First-principles data

With GGA-PBE, we obtain for LaAs2AlO6 [R3] (at 7.5 GPa) a theoretical Eg^dir of 3.352 eV.
With LAK, we obtain for a sheet of GeSSe (under an in-plane biaxial strain of +3%) (remark: doubtful) an electron affinity χ of 5.98 eV.
With GGA-PBEsol, we obtain for VSe (vanadium monoselenide) [Cmcm] (under 4 GPa pressure) a maximum local spin moment of 1.980 μB.
With rSCAN, we obtain for CsCl-type AlPd (under 20 GPa pressure) a N(E) within ~0.2 eV of EF of 0.281 states/eV per atom and a Fermi velocity averaged over the Fermi surface of 10.71 10⁵ m/s.
With RPBE, we obtain for ordered AlAs0.25Sb0.75 [Cm] (remark: doubtful) an average electron effective mass of 0.13 m_e.
With GGA-PBEsol, we obtain for CuPt-ordered In0.5Ga0.5Sb [R3m] (+0.75% (0001) biaxial strain) a lattice constant a of 4.500 Å, a c-axis length of 21.85 Å, a density ρ of 5.564 g/cm3, an average nearest-neighbour interatomic distance of 2.701 Å, a shortest In–neighbor distance in the first coordination shell of 2.788 Å and a largest In–ligand distance in the first coordination shell of 2.821 Å.
With GGA-PBEsol, we obtain for ScMg4Na [F-43m] (remark: without LO-TO splitting) a maximum zone-center phonon frequency (no LO-TO splitting) of 354 cm^-1.
With vdW-DF-C09, we obtain for MgSnO2 [P4mm] a heat of formation of -1.97 eV per atom.